Computed values

Compound	Space group	Method	ΔE_f [eV per atom]
CuCoAsO5	#14	r²SCAN+U+rVV10	-1.20